DFT (r2SCAN) gives rhombohedral AgPd$_{2}$Fe (R3m) a states at the Fermi level per eV per atom of its element (Fe 3d) of 0.88, a states at the Fermi level per eV per atom of its element (Pd 4d) of 0.34 and a states at the Fermi level per eV per atom of its element (Ag 4d) of 0.040. DFT (r2SCAN) predicts that orthorhombic Ga$_{4}$RhCa (Pmma) has a formation energy of -0.58 eV/atom. DFT (r2SCAN) predicts that trigonal TaSnAlO$_{6}$ (P-31c) has a field gradient Vzz (Al) of 0.086 ×10²¹ V/m², a field gradient's asymmetry (Al) of 0.00, a quadrupole coupling size (Al) of 0.303 MHz, a highest NQR line (Al) of 0.091 MHz, a field gradient Vzz (Sn) of -0.74 ×10²¹ V/m² and a field gradient's asymmetry (Sn) of 0.00. DFT (r2SCAN) gives orthorhombic Ni$_{2}$Ti$_{4}$Zr (Cmmm) an interband ε2 (3 eV) of 14 and an interband ε2 (5 eV) of 7.4. DFT (r2SCAN) gives orthorhombic Zn$_{2}$CuNi$_{5}$ (Pbam) a nearest neighbours (Ni–Ni) of 2.47 Å, a nearest neighbours (Ni–Zn) of 2.48 Å and a nearest neighbours (Ni–Cu) of 2.50 Å. DFT (r2SCAN) gives KZnIn6 (#123) a unscreened plasma energy of free electrons of 3.98 eV, a least unscreened plasma energy over polarisations of 2.77 eV, a lowest plasmon of 10.63 eV, a plasmonic quality −ε1/ε2 at 633 nm of 0.41, a sunlight absorbed by an opaque piece of 30 % and a daylight through a 10 nm film of 20 %. DFT (r2SCAN) gives monoclinic Al$_{4}$Ca$_{3}$Si$_{2}$ (C2/m) a volume of 23.3 Å³/atom. r2SCAN+rVV10 predicts that Cs2NbCl2F4 (C2/m) has a magnetisation of 0.056 T. DFT (r2SCAN) predicts that Ca4Au2N (I4/mmm) has an interband ε2 (0.5 eV) of 13, an interband ε2 (0.75 eV) of 16, an interband ε2 (1 eV) of 17, an interband ε2 (1.25 eV) of 32, an interband ε2 (1.5 eV) of 16 and an interband ε2 (2 eV) of 6.2. r2SCAN+rVV10 predicts that Sn5SbSe7 (Cmcm) has a volume of 26.6 Å³/atom. DFT (r2SCAN) predicts that tetragonal Al$_{3}$Zn$_{4}$AuSr$_{2}$ (P-4m2) has an electrons per atom (filled shells, Au 5d) of 9.7, a band centre from the Fermi level (filled shells, Au 5d) of -4.77 eV, an electrons per atom (filled shells, Zn 3d) of 10, a band centre from the Fermi level (filled shells, Zn 3d) of -7.49 eV, an electrons per atom (filled shells, Al 3p) of 3.2 and a band centre from the Fermi level (filled shells, Al 3p) of -2.30 eV. DFT (r2SCAN) predicts that rhombohedral Ir$_{9}$LaCa$_{2}$ (R-3m) has an interband ε2 (3 eV) of 16 and an interband ε2 (5 eV) of 8.2. DFT (r2SCAN) predicts that orthorhombic Al$_{2}$PtSr (Cmcm) has a unscreened plasma energy of free electrons of 4.28 eV, a least unscreened plasma energy over polarisations of 3.37 eV, a lowest plasmon of 12.97 eV, a plasmonic quality −ε1/ε2 at 633 nm of 0.50, a sunlight absorbed by an opaque piece of 42 % and a daylight through a 10 nm film of 42 %. r2SCAN+rVV10 gives La10As3Se7 (C2/m) a states at the Fermi level per eV per atom of its element (La 5d) of 0.67, a states at the Fermi level per eV per atom of its element (La 4f) of 0.15, a states at the Fermi level per eV per atom of its element (As 4s) of 0.002, a states at the Fermi level per eV per atom of its element (As 4p) of 0.088 and a states at the Fermi level per eV per atom of its element (Se 4p) of 0.054. r2SCAN+rVV10 predicts that Ba3La3MgTe8 (R-3m) has an electrons per atom (filled shells, Ba 5p) of 6.0, a band centre from the Fermi level (filled shells, Ba 5p) of -14.47 eV, an electrons per atom (filled shells, La 5d) of 1.9, an electrons per atom (filled shells, La 4f) of 0.2, a band centre from the Fermi level (filled shells, La 4f) of -2.58 eV and an electrons per atom (filled shells, Te 5s) of 1.8. DFT (r2SCAN) predicts that orthorhombic BeScB$_{4}$ (Pbam) has a mean Bader charge (Sc) of 1.68 e, a mean Bader charge (Be) of 1.63 e and a mean Bader charge (B) of -0.83 e.